DFT results

Calculations on interstitial H in amorphous InGaZnO4 (charge 0, with H bonded to Zn at 1.69 Å, Ga at 2.18 Å, and 2.23 Å from the nearest O) with r²SCAN (remark: a learned potential made the glass) yield a Bader charge of H of -0.15 e.